First-principles data

Task: estimate the DFT (r2SCAN) result for NaCaBiWO$_6$ (Pna2$_1$, No. 33).
Answer: net magnetic moment μ 0.0 μ_B/atom